With r2SCAN on HSE06 geometries, we obtain for W at the Hf position next to La at the Zr position in HZO (HfZrO4) [Pc] (polar orthorhombic phase, Hf and Zr in alternate (001) planes, charge -1, spin 1, about C1 symmetry, nucleus: O with 1 W at 2.06 Å, 2 Zr at 2.14 to 2.25 Å and 1 Hf at 2.26 Å, 2.06 Å from the atom with the most spin) a ¹⁷O quadrupolar coupling constant CQ of -2.71 MHz and a Voronoi atomic spin population ρ of 0.071 electrons.
With HSE06 on r2SCAN geometries, we obtain for cubic BN (F-43m) with Sn on 3.12% of the B sites (2.7×10²¹ cm⁻³) (periodic array of neutral dopants, at the undoped r2SCAN lattice, no spin-orbit coupling) (remark: this method missed its lab check) a Fermi energy EF above the valence-band maximum (VBM) of 6.243 eV, an electron optical effective mass of 0.450 m_e and a bare plasma frequency ωp of 2.85 eV.
With r2SCAN molecular dynamics, we obtain for the N knock-on in boron nitride (BN) [F-43m] (184-atom simulation box at 0 K, one trajectory at recoil energy 29.7 eV, 4 bonded B neighbours, knock-on direction tilted approx. 3° from [110] and 33° from the direction towards one of them, N atom 2.5 Å forward along the recoil axis and 0.1 Å off it) a recoil atom displacement after 26.81 fs of 2.21 Å, a recoil atom displacement after 38.47 fs of 2.40 Å, a recoil atom displacement after 57.71 fs of 2.39 Å, a recoil atom displacement after 86.52 fs of 2.13 Å and a recoil atom displacement after 131.61 fs of 2.31 Å.
Calculations on the gas-phase dissociative ionization e⁻ + Sb(NHMe)3 → Sb(NHMe)2 + NHMe⁺ (rearranged) + 2 e⁻ with PBE0-D3(BJ)//ωB97X-D3(BJ) (remark: not checked against measurements) yield a thermochemical threshold at 0 K of 8.59 eV.
With HSE06-D3(BJ)//r2SCAN+rVV10, we obtain for the reaction Sn* + 4 F* + 2 NH3(g) → Sn vacancy + SnF2(NH2)2(g) + 2 HF(g) at a top Sn atom (originally bonded to 6 F) on SnF4(001) facet (in-plane supercell area: 1.65 nm2) (remark: r2SCAN+rVV10 missed its lab check on which materials etch) an overall reaction energy per removed atom of 4.65 eV.
With rev-vdW-DF2, we obtain for an ordered monolayer of the silanetriol C6H8O3Si (O-H* + R-Si(OH)3 → O-Si(OH)2R* + H2O, R = phenyl) on 4H-SiC (0001) bearing a single OH on each uppermost Si atom (coverage 4.07 molecules nm⁻², 2 per surface cell) (remark: this kind of calculation missed its lab check; on the hexagonally stacked one of this polytype's two terraces; such changes were mostly too negative; the silanes aren't cross-linked; the uncoated slab has two close forms, which differ in work function) a surface-dipole contribution to the work function change on coating (vacuum-level step, no band bending) of -0.09 eV.
Calculations on the reaction Si-H + H2 → Si-H + H2 of one molecule with one Si-H bond in hydrogenated amorphous silicon carbonitride (SiCN:H) with 21% H (modelled as Si46N32C26H28) (at one 1.49 Å bond picked as typical, with the attacked Si bonded to 1 H, 1 N and 2 C, and the leaving H to 1 Si, at the transition state) with r2SCAN+rVV10 (remark: the glass is a bond-switching model; other bonds change too) yield an atoms-in-molecules (AIM) charge on the Si undergoing attack of 2.86 e, a q_Bader(leaving H) of -0.39 e, a Bader charge on the attacking H atom of the molecule of -0.47 e and a Bader charge on the transferred H atom of 0.07 e.
Calculations on an O atom (bonded to 2 Ga and 2 Zn; 3.38 Å from the defect) at an O vacancy (charge 0; the missing O was bonded to 1 Ga and 2 Zn; nearest metals Ga at 1.5 Å, Zn at 1.8 Å, Zn at 2.1 Å, Ga at 2.8 Å and Ga at 3.3 Å) in amorphous Ga-Zn oxide (Ga:Zn = 1:1) with HSE06 on r2SCAN geometries (remark: such values missed their lab check; a learned potential made the glass) yield a ¹⁷O quadrupole coupling C_Q (eQV_zz/h) of -4.34 MHz.
Calculations on F adatom on Rh(111) precovered with 11.9 F atoms per nm² (periodic surface cell of 1.01 square nanometres) with rev-vdW-DF2 (remark: this method missed its lab check on clean surfaces) yield an adsorption energy E_ads (negative = bound) of -2.38 eV and a coverage-induced change in adsorption energy from the clean surface (positive if weaker) of 1.39 eV.
Calculations on Pt hopping between interstitial positions in zirconium diboride (ZrB2) [P6/mmm] with RPBE on r2SCAN geometries (remark: not checked against measurements; a lower path may be missing) yield an activation energy for migration within the (001) plane of 4.21 eV, an upper bound on the barrier to 3D long-range migration, Em of 4.25 eV and an interstitial migration energy Em along a path that never takes a substitutional site of 0.31 eV.
With harmonic transition-state theory on optB88-vdW//rev-vdW-DF2, we obtain for CoSi2(110), Co/Si-terminated: cyclo[C(CH2CH3)(SiI2)CHCHCHCH]* → cyclo[C(CH2CH3)(SiI)CHCHCHCH]* + I* (remark: the same calculation in rev-vdW-DF2 missed its lab check on barriers) a log10(kf/s⁻¹) at 200 °C of 13.0, a log10(kf/s⁻¹) at 300 °C of 13.1, a log10(kf/s⁻¹) at 400 °C of 13.1 and a log10 of the reverse reaction rate per site in s⁻¹ at unit coverages and 300 °C of 8.9.
Calculations on Y at the Zr position next to Y at the Zr position in zircon-type ZrSiO4 (ground-state structure at each charge state q) with HSEsol (remark: the spin is unsure; the supercell may bias an open shell's anisotropy; not checked against measurements) yield an algebraically smallest eigenvalue of Pij, the elastic dipole tensor, in the 0 charge state (positive if the crystal expands) of 20.9 eV, a second-largest principal component of the elastic dipole tensor for charge state 0 (positive if the defect expands the lattice) of 24.3 eV and a largest principal value of the elastic dipole tensor in charge state 0 (positive for lattice expansion) of 29.3 eV.
Calculations on MgZnO2(Pmc21):Zr_Mg 12.5%, 2.6×10²¹ cm⁻³ (ordered alloy, periodic neutral dopants, undoped r2SCAN lattice, site symmetry m, no SOC) with LAK on r2SCAN geometries (remark: not checked against measurements; the host is distorted throughout the cell; another form is close in energy, and other methods may prefer it) yield a ΔE_VBM (doped minus undoped, host cores aligned) of -0.198 eV, a band-unfolding weight of the VBM state of 74 % and a zirconium character of the valence band edge of 0.3 %.
With binary-encounter-Bethe (BEB) theory on G0W0 levels//ωB97X-D3(BJ), we obtain for gaseous IrCp(CNMe) (name: (cyclopentadienyl)(methyl isocyanide)iridium) (remark: not checked against measurements; a ground state's spin is unsure) a maximum total ionisation cross section by electron impact of 28.7 Å² and a position of the maximum in the electron ionisation cross-section of 68 eV.
With DFT (r2SCAN), we obtain for H hopping between interstitial positions in tantalum (Ta) [P42/mnm] (highest-lying saddle-point configuration for hydrogen migration in the [001] direction, 3-fold coordinated by tantalum) a net Bader charge of hydrogen of -0.68 e and a H Bader volume of 4.6 Å^3.
Calculations on an Sb atom occupying an Ta site in amorphous Ta50C25N25 (avg. over sites) with DFT (r2SCAN) (remark: a learned potential made the glass) yield a QB(Sb) of 0.18 e, a Bader atomic volume of Sb of 20.0 Å^3, a magnetic moment per Sb atom of 0 μB and a nearest-neighbour distance from Sb of 2.27 Å.